Simulation summary

Nb2LiNaSe4 (space group P-3m1, No. 164), (10-10) surface, slab thickness = 15.1 Å by SOGGA -> work function 4.30 eV
In8FeLa2 (space group P4/mmm, No. 123), Mn dopant on a Fe site, 1-in-4 replacement by hybrid DFT (HSE06) (remark: not the ground state) -> density of states within about 0.4 eV of the Fermi level 0.377 states/eV per atom, spin polarisation near the Fermi level -5.06 %, net spin moment of the cell 12.1 μB, largest spin moment on one atom 4.366 μB
RbCs3Br4F4 (space group Amm2, No. 38) by hybrid DFT (HSE06) -> computed band gap 3.90 eV
V2Se3SH2 (space group Pm) by rev-vdW-DF2 -> volume 14.6 Å³ per atom
AlHgCdAgS4 (space group Ama2, No. 40) by DFT (r2SCAN) -> energy of formation -0.65 eV per atom
Nb3Si2 (space group P4/mbm, No. 127), Li dopant on a Si site, dopant: Li, 12.5% by r²SCAN+SOC -> density of states within about 0.4 eV of the Fermi level 0.447 states/eV per atom
MoN (space group Pm-3m), C substituting for N, 1 in 12 by hybrid DFT (HSE06) -> substitution energy 2.32 eV
Hf3ZrC4 (space group P4/mmm), (110) surface, 11.6 Å film by r²SCAN+rVV10+SOC (remark: doubtful: it includes the strain energy of another functional's geometry) -> surface energy 2.13 J/m²
ZnAu2PtSc4 (space group R-3m, No. 166), (11-20) surface, slab thickness = 7.0 Å by DFT (r2SCAN) -> surface energy 1.30 J/m²
Pd2Sc3 (space group P4/mbm, No. 127), (100) surface, slab thickness = 7.3 Å by DFT (r2SCAN) -> mean distance to the nearest neighbour 2.692 Å, distance between the film's outermost nuclei 5.833 Å, shortest distance between two atoms 2.650 Å
HgZnSe2 (space group Cm, No. 8) by hybrid DFT (HSE06) -> computed band gap 0.90 eV
IrKS2 (space group P-3m1, No. 164), (11-20) surface, slab thickness = 3.7 Å by MS-PBEl -> electron affinity 2.55 eV
Al2Ni2PtRu (space group P4mm, No. 99), neutral Ru vacancy, 24-atom supercell by HISS -> density of states within about 0.4 eV of the Fermi level 0.442 states/eV per atom
AlGa8Ni6 (space group R-3, No. 148) by DFT (LDA) -> density of states within about 0.4 eV of the Fermi level 0.282 states/eV per atom
Ti4Mo (space group P21/m) by EAM (force field) (remark: doubtful: it relaxed to a cell whose proportions differ from the given one's by over 8%) -> volume 17.3 Å³ per atom
US2O9 (space group P-1, No. 2), neutral interstitial Cu, 24-atom supercell by DFT (r2SCAN) -> net spin moment of the cell 1 μB, largest spin moment on one atom 0.584 μB
AlTaTi2C2 (space group P-3m1, No. 164), Cd dopant on an Al site, dopant: Cd, 25% by DFT (PBEsol) -> density of states within about 0.4 eV of the Fermi level 0.372 states/eV per atom
Y8P3S4 (space group C2/m, No. 12), neutral Y vacancy (next to 3 P and 3 S), 30 atoms per supercell, pure elements as reference by BEEF-vdW (remark: doubtful: it includes the strain energy of another functional's geometry) -> defect formation energy 3.08 eV
SnCoMn2 (space group F-43m, No. 216), Ti dopant on a Mn site (next to 4 Mn and 4 Sn), 1-in-16 replacement by r²SCAN+rVV10 (remark: doubtful: it includes the strain energy of another functional's geometry) -> substitution energy 0.01 eV
La2Ir2Ni (space group C2/m), Co substituting for Ir, 1 in 12 by hybrid DFT (HSE06) (remark: doubtful: it includes the strain energy of another functional's geometry) -> substitution energy 2.10 eV
Al2PtIrMg4 (space group P-6m2, No. 187) by DFT (PBEsol) -> lowest optical phonon at the zone centre (negative if imaginary) 74.74 cm⁻¹
LiHFeAsO5 (space group P-1) by PBEsol+DMFT (remark: not the ground state) -> largest lasting moment of a d shell in the paramagnet 4.730 μB, largest instantaneous moment of a d shell 4.755 μB
SnHf2S6 (space group P-31m, No. 162), free-standing 2D crystal, thickness of 2 layers by optB88-vdW -> ionization potential 6.99 eV
PbSi3 (space group P-4m2, No. 115), Al dopant on a Pb site, 1-in-8 replacement by DFT (r2SCAN) -> lattice constant a 4.039 Å, lattice constant c 5.868 Å, mean distance from the doped site to its 4 nearest neighbours 2.448 Å, change in volume per atom -1.558 %